DFT results

[MACE-MPA-0 (machine-learned potential)] Al2 Ge3 Li2 O12 Si1 (P1): formation energy = -2.41 eV/atom
[PBE] As1 In2 P1 (Cm) (remark: doubtful: it includes the strain energy of another functional's geometry): formation energy = -0.24 eV/atom
[SevenNet-0 (machine-learned potential)] Al2 O5 Sn1 (Cmcm): formation energy = -2.47 eV/atom
[PBEsol] WMoTe4, sheet (remark: doubtful: it includes the strain energy of another functional's geometry): formation energy = -0.12 eV/atom
[PBE] HgGeNAs (P3m1): formation energy = 0.42 eV/atom
[rVV10] Mo2 S10 Sn2 Zr1 (P3̄m1): formation energy = -0.74 eV/atom
[PET-OMat-S (machine-learned potential)] La2 N1 P1 (P4/mmm): formation energy = -1.22 eV/atom
[PBE] Hf1 O3 S1 Zr1 (Pmm2) (remark: doubtful: it relaxed to a cell whose proportions differ from the given one's by over 8%): formation energy = -2.81 eV/atom
[LDA] C15 ScAl₂ (Fd3̄m): formation energy = -0.51 eV/atom [lab value: formation enthalpy -0.4892 eV/atom (reaction calorimetry)]
[PBE+D3(BJ)] Al1 B5 N3 P3 (C2): formation energy = -0.34 eV/atom
[PBEsol] C2 Si1 Sn1 (P3m1), ordering with P3m1 symmetry, 38% of pairs unlike: formation energy = 0.40 eV/atom
[PBEsol+SOC] PbSiGe2 (R3m) (remark: doubtful: it includes the strain energy of another functional's geometry): formation energy = 0.26 eV/atom
[PBEsol] low clinoenstatite magnesium metasilicate: formation energy = -2.92 eV/atom [lab value: formation enthalpy -1548.9 kJ/mol (clinoenstatite, 298.15 K, HF solution calorimetry)]
[PBEsol] C5 Mo2 Ta1 W2 (P6̄m2), ordering with P6̄m2 symmetry, 13% of pairs unlike: formation energy = -0.24 eV/atom
[r2SCAN+rVV10+SOC] Cd1 Hg1 S2 (R3̄m) (remark: doubtful: it includes the strain energy of another functional's geometry): formation energy = -0.45 eV/atom
[r²SCAN] Al2 In1 N6 Sc3 (P1̄), ordering with P1̄ symmetry, 36% of pairs unlike: formation energy = -1.47 eV/atom